a-InGaZnO$_4$ obtained at a quenching rate of 3 K ps⁻¹, In atom (neighbours O at 2.05, 2.09, 2.12, 2.18 and 2.19 Å; nearest metal In at 3.08 Å; 2.38 Å from the defect) at an O vacancy (charge +2; the missing O was bonded to 2 In, 1 Ga and 1 Zn; nearest metals In at 2.4 Å, In at 2.5 Å, Zn at 2.5 Å, Ga at 2.9 Å and Ga at 3.4 Å)
functional: LAK on r2SCAN geometries
remark: such values missed their lab check, which had only other elements; a learned potential made the glass
¹¹⁵In C_Q: 351 MHz
quadrupolar asymmetry parameter η$_Q$: 0.69